DFT results

formula & system & method & remark & Fermi-contact hyperfine coupling a for silicon-29 [MHz] & ²⁹Si anisotropic hyperfine parameter b (with A∥ = a + 2b) [MHz] \\
\hline
c-Si & interstitial yttrium (Yᵢ), charge 0, spin 3/2, about Td symmetry, nucleus: Si with 4 Si at 2.35 to 2.36 Å, 8.07 Å from the atom with the most spin, mean of 24 alike & r²SCAN on HSE06 geometries & the ground state is unsure; probably depends on the cell's size; rough, as it's sensitive to the k-mesh; the isotropic part lacks core polarization & -4.57 & -0.08 \\
4H-SiC & missing carbon atom (v_C), 4H polytype, charge +1, spin 1/2, on the quasi-cubic site of C, about Cs symmetry, nucleus: Si with 3 C at 1.86 to 1.90 Å, 3.24 Å from the atom with the most spin, mean of 2 alike & r²SCAN on HSE06 geometries & the isotropic part lacks core polarization & -139 & -16.2 \\